crystal; symmetry; expt.; theory; result
rock-salt EuSe; Fm-3m; ordered moment 6.96 μB (NaCl type, for Eu, extrapolated to 0 K); r2SCAN+rVV10; "Eu local moment 6.83 μB; Se local moment -0.07 μB"
orthorhombic Co6HfZr5; Immm; -; DFT (r2SCAN); Hf local moment -0.21 μB
cubic CaCuNi4; F-43m; -; DFT (r2SCAN); "Ca local moment -0.04 μB; Ni local moment 0.53 μB"
rhombohedral Al3AuTi2; R-3m; -; DFT (r2SCAN); Ti local moment 0.65 μB
rhombohedral Cd2MnO6Pu; R-3; -; r2SCAN+U; "Mn local moment 2.77 μB; Pu local moment 3.51 μB; O local moment -0.04 μB"
Co7Ru; Fm-3m; -; DFT (r2SCAN); Ru local moment 1.30 μB
monoclinic As2N2NpPu2; C2/m; -; DFT (r2SCAN); "Np local moment 1.69 μB; Pu local moment 4.18 μB; As local moment -0.19 μB; N local moment -0.18 μB"
tetragonal NiPdPt4; P4/mmm; -; DFT (r2SCAN); "Ni local moment 1.09 μB; Pd local moment 0.34 μB"
tetragonal BiCmV2O8; I-4m2; -; DFT (r2SCAN); magnetic moment per Cm site 6.45 μB
orthorhombic MnRu6Ta5; Immm; -; DFT (r2SCAN); Mn local moment 3.99 μB
rhombohedral Cl6PuSb; R-3; -; r2SCAN+rVV10; Pu local moment 4.71 μB
Li2MnUSe4; P2/m; -; DFT (r2SCAN); "Mn local moment 4.45 μB; U local moment 2.05 μB"